DFT results

formula; symmetry; case; functional; remark; electron-phonon resistivity at 300 K [μΩ·cm]; experiment
ordered ZrAl0.5In0.5; Pmmm, orthorhombic; -; DFT-PBEsol; -; 22.9; -
ScCuGa2; R-3m; -; DFT-r2SCAN; -; 18.9; -
Ni3PdSi4; Amm2, orthorhombic; (100) in-plane biaxial strain of +1%; DFT-r2SCAN; -; 13.6; -
ScZrP2; I41/amd; -; DFT-PBEsol; -; 20.3; -
InIr2Ta; I4/mmm, tetragonal; -; DFT-PBEsol; -; 26.6; -
Zr3CdN; Pmmm, orthorhombic; at the lattice parameters of MgZr3N; DFT-PBEsol; -; 39.1; -
TaTiC; P31m; -; DFT-r2SCAN; -; 106.8; -
fluorite-type CoSi2; Fm-3m; +2% biaxial strain in the (111) plane, other dimensions held; DFT-r2SCAN; -; 10.5; unstrained CoSi2 (Fm-3m): resistivity = 15 μΩ cm (single crystal, 298 K, high residual resistivity from defects)
ordered ScTe0.5S0.5; P6_3/mmc, hexagonal; (0001) in-plane biaxial strain of -3.6%; DFT-r2SCAN; -; 23.2; -
InTa3; P4/mmm, tetragonal; under uniaxial strain of +2.4% in the [001] direction, other dimensions fixed; DFT-r2SCAN; -; 30.4; -
IrPt3Si2; Cm, monoclinic; -; DFT-PBEsol; doubtful: it relaxed to a cell whose proportions differ from the given one's by over 8%; 3.0; -
TiWMo2Si8; Pmmm; -; DFT-PBEsol; -; 17.5; -